We ran r²SCAN+rVV10 on tantalum niobium telluride (TaNb<sub>5</sub>Te<sub>4</sub>) in P4/mmm and found that its highest Drude plasma frequency along any direction is 4.97 eV and its difference between the maximum and minimum plasma frequencies is 3.61 eV. We ran r²SCAN on barium magnesium fluoride (BaMgF<sub>4</sub>) in Cmc2<sub>1</sub> and found that its low-frequency dielectric constant is 10.6. As measured, BaMgF4 (Cmc21) has a static permittivity of 10 (film).